Computed values

AgCd<sub>2</sub>GaSe<sub>4</sub> (#121) by PBEsol => hole mass (harmonic mean over directions) 0.121 m_e, shear modulus (Hill average) 16.95 GPa, Young's modulus (Hill average) 46.18 GPa, elastic constant C11 70.42 GPa, elastic constant C12 49.43 GPa
K<sub>4</sub>H<sub>3</sub>Br (#47) by PBEsol (remark: doubtful) => hole mass (harmonic mean over directions) 1.924 m_e
Cu<sub>2</sub>CdTiS<sub>2</sub>Se<sub>2</sub> (#5) by MS-PBEl (remark: doubtful) => hole mass (harmonic mean over directions) 0.942 m_e
LiAuH<sub>2</sub> (#166) by r²SCAN => hole mass (harmonic mean over directions) 0.138 m_e